DFT results

r²SCAN+rVV10 predicts that Cu5Se3 (space group P42212) has a net magnetic moment of 0.00 μB/atom.
r²SCAN+rVV10 gives HfS2 (space group R-3m) a net magnetic moment of 0.00 μB/atom.
hybrid DFT (HSE06) predicts that BaSrCu2S3 (space group P2_12_12_1, No. 19) has a net magnetic moment of 0.00 μB/atom.
DFT (r2SCAN) predicts that Ba2SnMo2N4 (space group P-1, No. 2) (remark: the magnetic order is undecided) has a net magnetic moment of 0.01 μB/atom.
HSE06+D3 predicts that C2NF3 (space group P2_1/c, No. 14) has a net magnetic moment of 0.00 μB/atom.
r²SCAN+rVV10 predicts that Mn3As (space group P4/nmm, No. 129) (remark: the magnetic order is undecided) has a net magnetic moment of 0.00 μB/atom.
r²SCAN+rVV10 gives Cs2SrCdI6 (space group R3, No. 146) a net magnetic moment of 0.00 μB/atom.
DFT (r2SCAN) predicts that Sn2Si (space group Imm2, No. 44) has a net magnetic moment of 0.00 μB/atom.
r²SCAN+rVV10 gives ScIn3Se6 (space group C2/m, No. 12) a net magnetic moment of 0.00 μB/atom.
DFT (r2SCAN) gives K2VMnH6 (space group Fm-3m, No. 225) a net magnetic moment of 0.80 μB/atom.
DFT (r2SCAN) predicts that Sr2Ge3O8 (space group C2/m, No. 12) has a net magnetic moment of 0.00 μB/atom.
r²SCAN+rVV10 gives ScPtAs (space group Pnma) a net magnetic moment of 0.00 μB/atom.
r²SCAN+U predicts that FeOF (space group Pnma) has a net magnetic moment of 0.00 μB/atom.
DFT (r2SCAN) predicts that PtTiTe4 (space group P-3m1, No. 164) (remark: the magnetic order is undecided) has a net magnetic moment of 0.03 μB/atom.
r²SCAN+rVV10 gives La2GeTe4 (space group P2_1/m, No. 11) a net magnetic moment of 0.00 μB/atom.
r²SCAN+U gives Nd2CoMnO6 (space group C2/c) (remark: 4f moments left out) a net magnetic moment of 0.60 μB/atom.